Simulation summary

compound	system	functional	remark	result
adsorbate-free Rh(111)	reaction Me* → CH2* + H* (ligand's decomposition on a metal; following CH4 → Me* + H), periodic surface cell, 0.99 nm²	r2SCAN+rVV10	r2SCAN+rVV10's magnetism here may be an artefact	R(C-H) in the transition-state geometry, bond broken 1.59 Å; lower bound on the imaginary vibrational wavenumber of the transition state 816 cm^-1
H/Si(001)-(2×1) surface	reaction CH3(g) + H* → CH4(g) (abstraction by a radical) at a surface Ge atom next to Si, slab area 2.36 nm² per cell	r2SCAN+rVV10	-	TS bond length of the new C-H bond 2.05 Å; saddle-point distance R(Ge···H) of the bond broken in the reaction 1.57 Å